Calculated properties

Within LDA on rescaled PBEsol geometries, the step along [1-10] on the (110) surface of MoSi2 (C11b structure, unreconstructed, one layer high, from the vicinal (1 1 -1) surface with terraces 7.8 Å wide, third lowest-energy edge termination in PBEsol at midway chemical potentials, whose least coordinated atom is Mo with 5 neighbours, with 1 fewer Si atom per period than the crystal and its terraces would have) (remark: such dipoles came out smaller than the few measured ones) is found to have a step dipole moment per period (positive if it lowers the work function) of 0.478 D. The step along [1-10] on the (110) surface of NiAl (No. 221) ((2 2 -1) vicinal, 5.7 Å terraces, step height 1 layer, no reconstruction, 2nd-lowest-energy edge termination (PBEsol, midpoint μ), min. CN = 7 at Ni, Al deficit 0.5 atoms/period vs bulk + terraces) was studied in r²SCAN+rVV10 on rescaled PBEsol geometries (remark: such dipoles came out smaller than the few measured ones), where its step dipole moment per period (positive if it lowers the work function) equals 0.111 D. Within LDA on rescaled PBEsol geometries, the B step (close-packed, with a triangular microfacet) on the (111) surface of Al (No. 225) (no reconstruction, monolayer-high, from the (553) vicinal surface with 10.7 Å wide terraces) (remark: such dipoles came out smaller than the few measured ones) is found to have a step dipole moment per period (positive if it lowers the work function) of -0.004 D. Within r²SCAN+rVV10 on rescaled PBEsol geometries, the B step (close-packed, with a triangular microfacet) on the (111) surface of Cu (No. 225) (no reconstruction, monolayer-high, from the (553) vicinal surface with 9.5 Å wide terraces) (remark: such dipoles came out smaller than the few measured ones) is found to have a step dipole moment per period (positive if it lowers the work function) of 0.151 D. Within LDA on rescaled PBEsol geometries, the step along [1-11] on the (110) surface of WSi2 (C11b structure, unreconstructed, one layer high, from the vicinal (2 1 -1) surface with terraces 5.9 Å wide, lowest-energy edge termination in PBEsol at midway chemical potentials, whose least coordinated atom is Si with 5 neighbours, stoichiometric) (remark: such dipoles came out smaller than the few measured ones) is found to have a step dipole moment per period (positive if it lowers the work function) of -0.175 D. The step along [1-11] on the (110) surface of Mo (No. 229) (no reconstruction, monolayer-high, from the (5 4 -1) vicinal surface with 11.5 Å wide terraces) was studied in RPBE on rescaled PBEsol geometries (remark: such dipoles came out smaller than the few measured ones), where its step dipole moment per period (positive if it lowers the work function) equals 0.150 D. Within r²SCAN+rVV10 on rescaled PBEsol geometries, the A step (close-packed, with a square microfacet) on the (111) surface of NiSi2 (fluorite structure, unreconstructed, terrace ending in a whole Si-Ni-Si layer, one layer high, from the vicinal (112) surface with terraces 8.8 Å wide, lowest-energy edge termination in PBEsol at midway chemical potentials, whose least coordinated atom is Si with 5 neighbours, stoichiometric) (remark: such dipoles came out smaller than the few measured ones) is found to have a step dipole moment per period (positive if it lowers the work function) of -0.272 D. The A step (close-packed, with a square microfacet) on the (111) surface of Rh (No. 225) (no reconstruction, monolayer-high, from the (112) vicinal surface with 6.2 Å wide terraces) was studied in RPBE on rescaled PBEsol geometries (remark: such dipoles came out smaller than the few measured ones), where its step dipole moment per period (positive if it lowers the work function) equals 0.136 D. Within PBEsol, the step along [1-210] (that of faces tilted towards (10-10)) on the (10-11) surface of Ru (P63/mmc) (unreconstructed, terrace ending in a close pair of planes, one layer high, from the vicinal (40-43) surface with terraces 18.2 Å wide, lowest-energy edge termination in PBEsol, whose least coordinated atom is Ru with 8 neighbours) (remark: such dipoles came out smaller than the few measured ones) is found to have a step dipole moment per period (positive if it lowers the work function) of 0.060 D. Within PBEsol, the step along [1-10] on the (110) surface of RuAl (No. 221) ((2 2 -1) vicinal, 6.0 Å terraces, step height 1 layer, no reconstruction, 2nd-lowest-energy edge termination (PBEsol, midpoint μ), min. CN = 7 at Ru, Al deficit 0.5 atoms/period vs bulk + terraces) (remark: such dipoles came out smaller than the few measured ones) is found to have a step dipole moment per period (positive if it lowers the work function) of 0.007 D. Within r²SCAN+rVV10 on rescaled PBEsol geometries, the step along [1-11] on the (110) surface of Ta (No. 229) (no reconstruction, monolayer-high, from the (6 5 -1) vicinal surface with 14.7 Å wide terraces) (remark: run without spin, though a magnetic state lies lower; such dipoles came out smaller than the few measured ones) is found to have a step dipole moment per period (positive if it lowers the work function) of 0.406 D. The open step along [11-2] on the (111) surface of CoSi2 (CaF₂ structure, non-reconstructed, from vicinal (375) with monolayer steps separated by 9.4 Å terraces, complete Si–Co–Si sandwich on top, step-edge termination with the third lowest PBEsol energy midway between the Si-rich and Co-rich limits, fewest neighbors on Co (4), 1 fewer Si per edge repeat than bulk and terraces account for) was studied in LDA on rescaled PBEsol geometries (remark: such dipoles came out smaller than the few measured ones), where its step dipole moment per period (positive if it lowers the work function) equals 0.667 D.